Computed values

Formula; Space group; Method; Remark; Formation energy from the elements [eV atom⁻¹]
Pt2Zn2Sn; P-3m1; r2SCAN; -; -0.4
Cu2CdSiSTe3; Cm, monoclinic; r2SCAN; -; -0.3
ScAl5N6; P3m1; PET-MAD-S 1.6 (machine-learned potential); -; -1.6
Mg3PCl3; Pm, monoclinic; vdW-DF2; -; -1.7
Y2PtN2; I4/mmm; HSE06; doubtful: it includes the strain energy of another functional's geometry; -1.6
Be-Co compound Be5Co; F-43m, cubic; PBEsol; -; -0.2
KGaSSe; R3m; rVV10; -; -0.8
Ta-Ru compound Ta3Ru; Pm-3n, cubic; TPSS; doubtful: it includes the strain energy of another functional's geometry; -0.2